Calculated properties

Compound & Symmetry & System & Functional & Remark & Result \\
\hline
hydroxylated monoclinic HfO$_2$($\bar{1}$11) with terminal and bridging OH densities of 2.3 and 2.3 nm⁻² respectively & - & band of the symmetric C-H stretch of CH3 bonded to Si (3 modes per cell) at the reacting site after the step O-H* + SiMe3(NMe2) → O-SiMe3* + HNMe2, 1.3 nm² supercell & rev-vdW-DF2 & such values missed their lab check in r2SCAN+rVV10; the product may have lower forms & intensity-weighted average harmonic wavenumber 2927 cm-1 \\
Cl-covered Si(001)-2×1 & - & band of the Ge-Si stretch of Si bonded to three Cl and Ge (mixed with the skeletal bend at Si bonded to three Cl and Ge; symmetric Si-Cl stretch of Cl bonded to Si; one mode per cell) at the reacting site after the step SiCl2(g) + Cl* → SiCl3* (at a surface Ge atom next to Ge), 2.4 nm² cell & r²SCAN+rVV10 & the product may have lower forms & harmonic frequency 326 cm-1 \\
amorphous SiO$_2$ with 4.1 OH/nm² & - & band of the antisymmetric Si-O stretch of O bonded to two Si (the higher in wavenumber of 2 such; one mode per cell) at the reacting site after the step O-H* + O-SiH3* → (O)2SiH2* + H2 (earlier: SiH3(NiPr2) binds at O-H and loses NiPr2 as HNiPr2), 1.5 nm² supercell & GGA-PBEsol & such values missed their lab check in r2SCAN+rVV10; one small patch, and a learned potential made the glass; the product may have lower forms & harmonic frequency 1057 cm-1 \\
beta-Ga$_2$O$_3$ & C2/m & nearest-neighbor C$_{\mathrm{O}}$–C$_{\mathrm{O}}$ pair, charge -1, at a 3-fold site of O, Ci but nearly C2h symmetry, local vibrational mode: the only one, mainly a stretch of C-C & HSE06 at r²SCAN's lattice & its lab check passed, but had no case like this & harmonic vibrational frequency 1164 cm-1 \\
wurtzite GaN & P6$_3$mc & nearest-neighbor Li$_{\mathrm{Ga}}$–Sn$_{\mathrm{Ga}}$ pair, charge 0, C1 symmetry, local vibrational mode: the 5th highest of 5, in a phonon gap & r²SCAN & its lab check passed, but had no case like this & harmonic vibrational frequency 367 cm-1; vibrational frequency in the harmonic approximation with lithium-6 rather than lithium-7 in the defect centre 387 cm-1 \\
pristine β-Si$_3$N$_4$(0001) & - & band of the twist of CH2 bonded to C and N (the lower in wavenumber of 2 such; one mode per cell) at the reacting site after the step Hf(NEtMe)4 → Hf(NEtMe)3* + NEtMe*, 1.5 nm² supercell & rev-vdW-DF2 & such values missed their lab check in r2SCAN+rVV10; the product may have lower forms & harmonic frequency 1222 cm-1 \\
otherwise H-covered Ge(110) & - & gain peak (mostly the Ge-H stretch of GeH bonded to four Ge) in the infrared difference spectrum (after less before, reacting groups only, field normal to the surface, 20 cm-1 line width) of the step GeH3* → GeH* + H2(g) (at two bonded surface atoms (Ge-GeH3 and Ge-H)), 1.4 nm² cell & r²SCAN+rVV10 & the product may have lower forms & harmonic frequency 2022 cm-1 \\